First-principles data

ωB97X-D3(BJ) predicts that gaseous TaO(OH)(OtBu)2⁻ (doublet, in loosely held pieces, anion of: bis(tert-butoxo)(hydroxo)oxotantalum) (remark: the ion is at best metastable) has a Hirshfeld charge on the Ta atom of 0.71 e and a Hirshfeld spin population on the Ta atom of 0.01.